According to r²SCAN+SOC, Zn2MgAl2 in I4/mmm has a mean density of states in a window of roughly ±0.2 eV centred on E$_{F}$ of 0.246 states/eV per atom.